Calculated properties

[LAK + Boltzmann transport with a constant mean free path] Ir3Y [R-3m], r2SCAN structure (remark: the same calculation in r2SCAN missed its lab check): Hall carrier density at 295 K from the absolute value of the average Hall coefficient = 4.35 ×10²² cm⁻³, Hall mobility at 295 K divided by the mean free path in nm = 0.936 cm²/Vs
[harmonic transition-state theory on r2SCAN+rVV10//rev-vdW-DF2] the reaction Si2Cl6* → SiCl2SiCl3* + Cl* on Si-terminated PtSi(011) (axes b < a < c) (remark: the same calculation in rev-vdW-DF2 missed its lab check on barriers): log10 of the forward rate constant in s⁻¹ at 200 °C = 8.3, log10 of the forward rate constant in s⁻¹ at 300 °C = 9.0, log10 of the forward rate constant in s⁻¹ at 400 °C = 9.5, log10 k_b (s⁻¹ per site, unit coverages) at 300 °C = -6.8, log10 of the reactive sticking coefficient at 300 °C = -3.3